First-principles data

Calculations on Cr6Sb8O25 (#2) with r²SCAN+U yield a magnetization M of 0.0 μB per atom.
With the RPA on formation and cohesion (on r²SCAN's orbitals), we obtain for B2AsP (I-42d) a formation energy E_f at the RPA level of -0.33 eV per atom and an E_coh (RPA) of 4.67 eV per atom.
Calculations on Ti33Ge2Si13 (#22) with r2SCAN yield a magnetization M of 0.0 μB per atom.
Calculations on Na6HgTe3 (#139) with r²SCAN+rVV10 yield a mass density of 4.02 g/cm3, a signed distance to the hull of all other phases (positive above) of 34 meV/atom and a cohesive energy of the solid of 2.47 eV per atom.
Calculations on the Mg5VO6 (10-1) surface (#12) with r²SCAN+U yield an E_surf of 1.1 J/m2.
Calculations on the δ-Sb2Te (01-11) surface with r²SCAN+D4 yield an E_surf of 0.4 J/m2.
Calculations on the Sc3Ta3Os8Sn2 (111) surface (#221) with r²SCAN+rVV10 yield an E_surf of 3.1 J/m2.
With r²SCAN+rVV10, we obtain for YSbSe2 (#166) a mass density of 5.39 g/cm3, a signed distance to the hull of all other phases (positive above) of 209 meV/atom, a cohesive energy of the solid of 4.35 eV per atom and an electronic density of states at the Fermi level N(EF) of 0.38 per eV per atom.
With r²SCAN+D4, we obtain for BiZnO2Cl (#99) a magnetization M of 0.0 μB per atom.
Calculations on RhIrSnTe (#31) with r²SCAN+rVV10 yield a B0 of 152 GPa.
Calculations on WPt4 (#87) with r2SCAN yield an average surface energy of the equilibrium crystal shape of 2.13 J/m2, a flatness of the crystal's equilibrium form of 1, a Wulff shape elongation of 1.04, a Wulff crystal sphericity of 0.93 and an E_form (5 nm NP) of -0.014 eV per atom.
With r2SCAN, we obtain for the BaSrO2 (10-14) surface (#166) an E_surf of 0.5 J/m2.